First-principles data

AlB2-type NbB2 [#191] | DFT-PBEsol | ρλ figure of merit for c-axis transport 5.827 10⁻¹⁶ Ω m²